Simulation summary

Crystal	Symmetry	System	Theory	Remark	Result
monoclinic HfO2	P21/c	Mo on Hf's site	r2SCAN meta-GGA	the spin is unsure	number of unpaired electrons in the +2 charge state 0.0; number of unpaired electrons in the +1 charge state 1; number of unpaired electrons in the 0 charge state 2; number of unpaired electrons in the -1 charge state 3; number of unpaired electrons in the -4 charge state 0.0; m_loc(Mo), q = +1, PAW-sphere projection 0.87 μ_B
ordered Sc0.125Al0.875N	Cm	Na_i, an ordered alloy	r2SCAN meta-GGA	a lower state may be missing	number of unpaired electrons in the +1 charge state 0.0; number of unpaired electrons in the 0 charge state 1
cuprite (red copper oxide)	-	Pd_Cu	r2SCAN meta-GGA	the spin is unsure	number of unpaired electrons in the +1 charge state 0.0; number of unpaired electrons in the 0 charge state 1; number of unpaired electrons in the -1 charge state 0.0; m_loc(Pd), q = 0, PAW-sphere projection 0.37 μ_B
rutile magnesium difluoride	P42/mnm	W_Mg	r2SCAN meta-GGA	the spin is unsure	number of unpaired electrons in the +4 charge state 0.0; number of unpaired electrons in the +3 charge state 1; number of unpaired electrons in the +2 charge state 2; number of unpaired electrons in the +1 charge state 3; number of unpaired electrons in the 0 charge state 2; number of unpaired electrons in the -2 charge state 4
t-zirconium(IV) oxide	-	Cu_i	r2SCAN meta-GGA	the spin is unsure; a lower state may be missing	number of unpaired electrons in the +2 charge state 1; number of unpaired electrons in the +1 charge state 0.0; number of unpaired electrons in the -1 charge state 0.0; m_loc(Cu), q = +2, PAW-sphere projection 0.54 μ_B
ordered InAs0.25P0.75	P-43m	Mo_i, an ordered alloy	r²SCAN+rVV10	the spin is unsure; a lower state may be missing	number of unpaired electrons in the +4 charge state 2; number of unpaired electrons in the +3 charge state 3; number of unpaired electrons in the +2 charge state 2; number of unpaired electrons in the +1 charge state 1; number of unpaired electrons in the 0 charge state 4; m_loc(Mo), q = +4, PAW-sphere projection 1.53 μ_B
ordered In0.125Al0.875N	Cm	Cr_In, an ordered alloy	r2SCAN meta-GGA	-	number of unpaired electrons in the +3 charge state 0.0; number of unpaired electrons in the +2 charge state 1; number of unpaired electrons in the +1 charge state 2; number of unpaired electrons in the 0 charge state 3; number of unpaired electrons in the -1 charge state 4; m_loc(Cr), q = +2, PAW-sphere projection 1.04 μ_B
c-boron monoarsenide	-	Zn_i	r2SCAN meta-GGA	a lower state may be missing; the spin is unsure	number of unpaired electrons in the +2 charge state 0.0; number of unpaired electrons in the +1 charge state 1; number of unpaired electrons in the 0 charge state 0.0; m_loc(Zn), q = +1, PAW-sphere projection 0.14 μ_B
B-ditantalum pentoxide	C2/c	Pt_Ta	r2SCAN meta-GGA	the spin is unsure	number of unpaired electrons in the -3 charge state 0.0; m_loc(Pt), q = +3, PAW-sphere projection 0.48 μ_B; m_loc(Pt), q = +2, PAW-sphere projection 0.71 μ_B; m_loc(Pt), q = +1, PAW-sphere projection 0.56 μ_B; m_loc(Pt), q = 0, PAW-sphere projection 0.27 μ_B; m_loc(Pt), q = -2, PAW-sphere projection 0.60 μ_B
3R-moly disulfide	R3m	B_Mo	r²SCAN+rVV10	the spin is unsure	number of unpaired electrons in the 0 charge state 1; number of unpaired electrons in the -2 charge state 1; m_loc(B), q = 0, PAW-sphere projection 0.00 μ_B; m_loc(B), q = -2, PAW-sphere projection 0.01 μ_B
2H-tungsten(IV) sulfide	P63/mmc	Pb_W	r²SCAN+rVV10	the spin is unsure	number of unpaired electrons in the -1 charge state 1; number of unpaired electrons in the -2 charge state 0.0; m_loc(Pb), q = -1, PAW-sphere projection 0.02 μ_B
indium monophosphide	-	Ru_In	r²SCAN+rVV10	the spin is unsure	number of unpaired electrons in the +1 charge state 0.0; number of unpaired electrons in the 0 charge state 1; m_loc(Ru), q = 0, PAW-sphere projection 0.49 μ_B
hawleyite (cadmium monosulfide)	-	Ni_Cd	r2SCAN meta-GGA	-	number of unpaired electrons in the +1 charge state 3; number of unpaired electrons in the 0 charge state 2; m_loc(Ni), q = +1, PAW-sphere projection 1.56 μ_B; m_loc(Ni), q = 0, PAW-sphere projection 1.49 μ_B
wurtzite GaN	P63mc	interstitial Cr	r2SCAN meta-GGA	a lower state may be missing	number of unpaired electrons in the +3 charge state 3; number of unpaired electrons in the +2 charge state 4; number of unpaired electrons in the +1 charge state 5; number of unpaired electrons in the 0 charge state 4; m_loc(Cr), q = +3, PAW-sphere projection 2.48 μ_B; m_loc(Cr), q = +2, PAW-sphere projection 3.09 μ_B
indium monoantimonide	-	W_In	r²SCAN+rVV10	the spin is unsure	number of unpaired electrons in the +1 charge state 2; m_loc(W), q = +1, PAW-sphere projection 1.68 μ_B
zinc-blende Ge0.5Si0.5	-	Cu_Si	r2SCAN meta-GGA	the spin is unsure	number of unpaired electrons in the 0 charge state 1; number of unpaired electrons in the -1 charge state 0.0; number of unpaired electrons in the -2 charge state 1; m_loc(Cu), q = -2, PAW-sphere projection 0.14 μ_B
cubic Y2O3	Ia-3	interstitial Mo	r2SCAN meta-GGA	the spin is unsure; a lower state may be missing	number of unpaired electrons in the +6 charge state 0.0; number of unpaired electrons in the +5 charge state 1; number of unpaired electrons in the +4 charge state 2; number of unpaired electrons in the +3 charge state 3; number of unpaired electrons in the +2 charge state 2; number of unpaired electrons in the +1 charge state 1
Si2ON2	Cmc21	interstitial Mo	r2SCAN meta-GGA	the spin is unsure; a lower state may be missing	number of unpaired electrons in the +3 charge state 3; number of unpaired electrons in the +2 charge state 4; number of unpaired electrons in the +1 charge state 5; number of unpaired electrons in the 0 charge state 2; number of unpaired electrons in the -1 charge state 1; number of unpaired electrons in the -2 charge state 0.0
ordered Ge0.25Si0.75	P-4m2	Cu_Si, an ordered alloy, on the 2g site with 2 Si + 2 Ge neighbours at a mean 2.38 Å	r2SCAN meta-GGA	the spin is unsure	number of unpaired electrons in the 0 charge state 1; number of unpaired electrons in the -1 charge state 0.0; number of unpaired electrons in the -2 charge state 1; m_loc(Cu), q = 0, PAW-sphere projection 0.14 μ_B; m_loc(Cu), q = -2, PAW-sphere projection 0.12 μ_B
indium mononitride	-	Ni_i	r2SCAN meta-GGA	a lower state may be missing	number of unpaired electrons in the +2 charge state 2; m_loc(Ni), q = +2, PAW-sphere projection 1.25 μ_B
zircon (ZrSiO4)	-	Y_Zr	r2SCAN meta-GGA	-	number of unpaired electrons in the 0 charge state 1; number of unpaired electrons in the -1 charge state 0.0
hexagonal La2O3	P-3m1	Ti on La's site	r2SCAN meta-GGA	the spin is unsure	number of unpaired electrons in the +1 charge state 0.0; number of unpaired electrons in the 0 charge state 1; number of unpaired electrons in the -2 charge state 1; number of unpaired electrons in the -4 charge state 1; number of unpaired electrons in the -5 charge state 0.0; m_loc(Ti), q = 0, PAW-sphere projection 0.86 μ_B
α-trisilicon tetranitride	P31c	Ce_Si, on the 6c site with 4 N neighbours at a mean 1.74 Å	r2SCAN meta-GGA	the spin is unsure	number of unpaired electrons in the +1 charge state 1; number of unpaired electrons in the 0 charge state 0.0; number of unpaired electrons in the -1 charge state 1; number of unpaired electrons in the -2 charge state 2; m_loc(Ce), q = +1, PAW-sphere projection 0.12 μ_B; m_loc(Ce), q = -1, PAW-sphere projection 0.96 μ_B
lead zirconate titanate 50/50	R3m	Mo_Zr	r2SCAN meta-GGA	the spin is unsure	number of unpaired electrons in the +2 charge state 0.0; number of unpaired electrons in the +1 charge state 1; number of unpaired electrons in the 0 charge state 2; number of unpaired electrons in the -1 charge state 3; m_loc(Mo), q = +1, PAW-sphere projection 0.78 μ_B; m_loc(Mo), q = 0, PAW-sphere projection 1.52 μ_B